Calculated properties

Within HISS+SOC, YTiNi₄Ga₂ (No. 187) (with the lattice vectors of YScNi₄Ga₂) is found to have a computed band gap of 0.00 eV. Within LDA, YSc4AlN6 (Pmmm) is found to have a formation energy per atom of -2.13 eV/atom. Be2ZnHgS4 (P-42m) (-0.5% biaxial strain in the (001) plane) was studied in AK13, where its average ε∞ equals 5.322, its direction-averaged n(0) equals 2.307 and its birefringence (ne − no) equals 0.072. Cd3Sn3S4Se2 (P3m1) was studied in PBEsol, where its ρ equals 6.038 g/cc, its mean nearest-neighbour distance equals 2.796 Å, its unit-cell parameter a equals 3.987 Å, its c-axis lattice parameter equals 19.57 Å and its mean bond length between the Cd site and its 6 nearest neighbours equals 2.754 Å.